compound, space group, case, method, remark, highest spin magnetic moment among all atomic sites [Bohr magnetons]
Ba2CuSi2O7, "P-421m, #113", -, r2SCAN+D4, -, 0.700
Sr4RuGaO8, Cmmm, -, GGA-PBEsol, not the ground state, 1.577
USbS, P4/nmm, -, HSE, -, 2.463
FeC6N6H8O2, "C2/m, #12", -, rVV10, -, 3.485
Y2MnSe4, "Fd-3m, #227", -, GGA-PBEsol, -, 4.228
NpS2, "P4/nmm, #129", -, HISS, -, 3.603
MgInVCl6(11-20) slab, "P312, #149", film 9.5 angstroms in thickness, optB88-vdW, -, 2.074
Li3RuO4, "P2/c, #13", -, r2SCAN-L, -, 1.840